Simulation summary

When SrNi2Pt3 [P6/mmm] is calculated with DFT-r2SCAN, the real part ε_1 of the complex permittivity for 633 nm light is -11 and the ε_2 at 633 nm is 26.
We ran DFT-r2SCAN on ordered Ba0.5Ca2.5Mg2 [P4/mmm, no. 123] and found that its real part ε_1 of the complex permittivity for 633 nm light is -7.7 and its ε_2 at 633 nm is 8.7.
When half-Heusler MgCuBi [F-43m] is calculated with DFT-r2SCAN, the real part ε_1 of the complex permittivity for 633 nm light is 12 and the ε_2 at 633 nm is 15.
We ran r²SCAN+rVV10 on potassium palladium antimonide (KPd2Sb2) [C2/m, no. 12] and found that its real part ε_1 of the complex permittivity for 633 nm light is -1.5 and its ε_2 at 633 nm is 15.
We ran DFT-r2SCAN on intermetallic YNiAl [Pnma, no. 62] and found that its real part ε_1 of the complex permittivity for 633 nm light is -0.95 and its ε_2 at 633 nm is 23.
When Ba2AuIn [P21/m] is calculated with DFT-r2SCAN, the real part ε_1 of the complex permittivity for 633 nm light is -2.8 and the ε_2 at 633 nm is 11.
When intermetallic Zr3NiRh2Al3 [P-62m, no. 189] is calculated with DFT-r2SCAN, the real part ε_1 of the complex permittivity for 633 nm light is 5.8 and the ε_2 at 633 nm is 28.
When scandium nickel arsenide (ScNi2As2) [P4/nmm, no. 129] is calculated with DFT-r2SCAN, the real part ε_1 of the complex permittivity for 633 nm light is -4.6 and the ε_2 at 633 nm is 22.
We ran DFT-r2SCAN on copper titanium selenide (CuTi2Se4) [Fd-3m, no. 227] and found that its real part ε_1 of the complex permittivity for 633 nm light is 8.4 and its ε_2 at 633 nm is 10.
We ran r²SCAN+rVV10 on zirconium selenide (Zr3Se4) [P63/m, no. 176] and found that its real part ε_1 of the complex permittivity for 633 nm light is 1.8 and its ε_2 at 633 nm is 5.6.
We ran DFT-r2SCAN on intermetallic CaMg8Al4 [I4/mmm, no. 139] and found that its real part ε_1 of the complex permittivity for 633 nm light is -26 and its ε_2 at 633 nm is 22.
When intermetallic Hf5Ru6In [Immm, no. 71] is calculated with DFT-r2SCAN, the real part ε_1 of the complex permittivity for 633 nm light is 11 and the ε_2 at 633 nm is 20.
We ran DFT-r2SCAN on intermetallic MnNiPtAl [I-4m2, no. 119] and found that its real part ε_1 of the complex permittivity for 633 nm light is -0.60 and its ε_2 at 633 nm is 13.
When intermetallic Rh2TaSn [I4/mmm, no. 139] is calculated with DFT-r2SCAN, the real part ε_1 of the complex permittivity for 633 nm light is 11 and the ε_2 at 633 nm is 19.
We ran DFT-r2SCAN on intermetallic Ca3GaAl [Cmcm, no. 63] and found that its real part ε_1 of the complex permittivity for 633 nm light is -9.0 and its ε_2 at 633 nm is 12.
When calcium gold antimonide (CaAu2Sb) [Fm-3m, no. 225] is calculated with DFT-r2SCAN, the real part ε_1 of the complex permittivity for 633 nm light is -13 and the ε_2 at 633 nm is 13.
We ran DFT-r2SCAN on intermetallic La2Ag3AuAl4 [P-4m2, no. 115] and found that its real part ε_1 of the complex permittivity for 633 nm light is -3.2 and its ε_2 at 633 nm is 16.
We ran DFT-r2SCAN on palladium copper sulfide (Pd3CuS) [P21, no. 4] and found that its real part ε_1 of the complex permittivity for 633 nm light is -6.3 and its ε_2 at 633 nm is 22.
We ran DFT-r2SCAN on intermetallic CoIr [R-3m, no. 166] and found that its real part ε_1 of the complex permittivity for 633 nm light is -20 and its ε_2 at 633 nm is 33.
We ran DFT-r2SCAN on thorium rhodium boride (ThRh4B4) [P42/nmc, no. 137] and found that its real part ε_1 of the complex permittivity for 633 nm light is 3.7 and its ε_2 at 633 nm is 17.
We ran DFT-r2SCAN on intermetallic VMn2Fe5 [I4/mmm, no. 139] and found that its real part ε_1 of the complex permittivity for 633 nm light is -0.22 and its ε_2 at 633 nm is 24.
We ran DFT-r2SCAN on yttrium magnesium phosphide (YMg2P2) [P-3m1, no. 164] and found that its real part ε_1 of the complex permittivity for 633 nm light is 4.5 and its ε_2 at 633 nm is 2.6.
We ran DFT-r2SCAN on intermetallic Zr4NiCu [I422, no. 97] and found that its real part ε_1 of the complex permittivity for 633 nm light is -11 and its ε_2 at 633 nm is 18.
When intermetallic CaPt6Al12 [R-3m, no. 166] is calculated with DFT-r2SCAN, the real part ε_1 of the complex permittivity for 633 nm light is 11 and the ε_2 at 633 nm is 27.